First-principles data

Crystal; Symmetry; Theory; Result
CaMg2Au2Al2; R-3m; r2SCAN; "minimum gold–aluminum bond distance d_min 2.58 angstrom; minimum magnesium–gold bond distance d_min 2.83 angstrom; minimum calcium–aluminum bond distance d_min 3.29 angstrom"
K2Po5; C2/m; r2SCAN+rVV10; "shortest Po–Po distance 3.07 angstrom; minimum potassium–polonium bond distance d_min 3.66 angstrom"
As2SbSc6Te3; C2/m; r2SCAN; "minimum scandium–arsenic bond distance d_min 2.68 angstrom; minimum scandium–antimony bond distance d_min 2.86 angstrom; minimum scandium–tellurium bond distance d_min 2.92 angstrom"
CaI8In3Tl3; R-3m; r2SCAN+rVV10; "minimum calcium–iodine bond distance d_min 3.16 angstrom; minimum indium–iodine bond distance d_min 3.43 angstrom; minimum thallium–iodine bond distance d_min 3.46 angstrom"
Au6Sc2Zn; P42/mnm; r2SCAN; "minimum gold–zinc bond distance d_min 2.70 angstrom; minimum scandium–gold bond distance d_min 2.83 angstrom"
ordered Ca4Sb0.5As2.5; I-4; r2SCAN+rVV10; "minimum calcium–arsenic bond distance d_min 2.94 angstrom; minimum calcium–antimony bond distance d_min 3.11 angstrom"
LiO6OsPb2; P21/c; r2SCAN; "minimum osmium–oxygen bond distance d_min 1.89 angstrom; minimum lithium–oxygen bond distance d_min 2.15 angstrom; minimum lead–oxygen bond distance d_min 2.46 angstrom"
Ba4Pd2Ag5; P2/m; r2SCAN; "shortest Pd–Pd distance 2.70 angstrom; minimum palladium–silver bond distance d_min 2.76 angstrom; shortest Ag–Ag distance 2.77 angstrom; minimum barium–palladium bond distance d_min 3.29 angstrom"
C15H13ClN2OS; P-1; r2SCAN+rVV10; "minimum hydrogen–nitrogen bond distance d_min 1.03 angstrom; minimum carbon–hydrogen bond distance d_min 1.08 angstrom; minimum carbon–nitrogen bond distance d_min 1.28 angstrom; minimum carbon–oxygen bond distance d_min 1.33 angstrom; shortest C–C distance 1.38 angstrom; minimum carbon–sulfur bond distance d_min 1.69 angstrom"
Ti2AgAl; P4/mmm; r2SCAN; "minimum titanium–aluminum bond distance d_min 2.82 angstrom; shortest Ag–Ag distance 2.85 angstrom"
BaIn6Pd4; P-6m2; r2SCAN; "minimum palladium–indium bond distance d_min 2.75 angstrom; minimum barium–indium bond distance d_min 3.51 angstrom"
K2NpSe4Tl; P2/m; r2SCAN+rVV10; "minimum neptunium–selenium bond distance d_min 2.89 angstrom; minimum thallium–selenium bond distance d_min 2.92 angstrom; minimum potassium–selenium bond distance d_min 3.24 angstrom"